DFT-PBEsol predicts that a sheet of Al4InGaSe6 has an E_mix (reference: In5GaSe6 and Al5GaSe6 sheets of the same type) of -3.981 meV per atom.
PET-MAD-S 1.6 (machine-learned potential) gives a 2D sheet of Al3In2GaSe6 an E_mix (reference: In5GaSe6 and Al5GaSe6 sheets of the same type) of -7.773 meV per atom.